DFT results

| Crystal | Space group | System | Theory | Total energy per atom referenced to zero strain [meV/atom] | Uniaxial stress (tension positive) [GPa] |
|---|---|---|---|---|---|
| orthorhombic MgS6Zn5 | C222 | -3% [001] uniaxial strain | PET-OMAD-S+D3(BJ) (machine-learned potential) | 2.440 | -1.326 |